First-principles data

tetragonal ZrO2, uniaxially strained by +3% along [110], zero transverse strain / DFT (PBEsol) / mean distance to the nearest neighbour: 2.088 Å / shortest distance from Zr to its first shell of neighbours: 2.088 Å / longest distance from Zr to its first shell of neighbours: 2.088 Å